Calculated properties

Task: estimate the r2SCAN result for an O atom (bonded to 2 In, 1 Ga and 1 Zn; 3.23 Å from the defect) at an O vacancy holding one H (charge +1; as H on metal; the missing O was bonded to 3 Ga and 1 Zn; nearest metals Ga at 2.1 Å, Zn at 2.2 Å, Ga at 2.4 Å, Ga at 2.5 Å and Ga at 3.1 Å) in low-density a-InGaZnO4 model with ρ = 5.53 g·cm⁻³ (remark: such values missed their lab check; a learned potential made the glass; the structure isn't a minimum in HSE06).
Answer: oxygen-17 quadrupolar coupling C_Q 3.54 MHz and η (EFG) 0.88